Computed values

With HSE06, we obtain for the Ru interstitial (Ru$_{i}$) in C-type Sc$_{2}$O$_{3}$ (remark: a lower state may be missing; this method missed its lab check on levels) an emission width at 300 K (hole capture at charge +1) of 0.78 eV.